First-principles data

r2SCAN gives Sc4Ir7Ge6 (#229) a total magnetic moment per atom of 0.0 Bohr magnetons per atom. r2SCAN gives V2CrMnSi (R3m) a total magnetic moment per atom of 0.0 Bohr magnetons per atom. r2SCAN predicts that FeNiB2 (#31) has a total magnetic moment per atom of 0.0 Bohr magnetons per atom. PBEsol gives SiO2 (Ia-3d) a total magnetic moment per atom of 0.0 Bohr magnetons per atom. r2SCAN+U gives NaAg3PbNiO6 (#149) a total magnetic moment per atom of 0.0 Bohr magnetons per atom. r2SCAN+U gives VF2 (vanadium difluoride) (#31) (remark: the magnetic order is undecided) a total magnetic moment per atom of 0.0 Bohr magnetons per atom. r2SCAN predicts that YAu (Cmcm) has a total magnetic moment per atom of 0.0 Bohr magnetons per atom. HSE06+D3 gives Ba3Mg4Cd2As6 (#139) a total magnetic moment per atom of 0.0 Bohr magnetons per atom. r2SCAN gives MgCd (#65) a total magnetic moment per atom of 0.0 Bohr magnetons per atom. r2SCAN gives Sn3Ge5Si2O20 (Cmm2) a total magnetic moment per atom of 0.0 Bohr magnetons per atom. r2SCAN+U predicts that AgCu2HfTa3O11 (#15) has a total magnetic moment per atom of 0.0 Bohr magnetons per atom. r2SCAN predicts that LiAlSi2N4 (#7) has a total magnetic moment per atom of 0.0 Bohr magnetons per atom. r2SCAN+U predicts that double perovskite barium manganese tungstate (#225) has a total magnetic moment per atom of 0.0 Bohr magnetons per atom. r2SCAN predicts that Pd4Ag3Zn (#123) has a total magnetic moment per atom of 0.0 Bohr magnetons per atom. r2SCAN gives TaSi2N4 (#194) a total magnetic moment per atom of 0.0 Bohr magnetons per atom. HSE06 predicts that Pb5Ti6SnO18 (#99) has a total magnetic moment per atom of 0.0 Bohr magnetons per atom.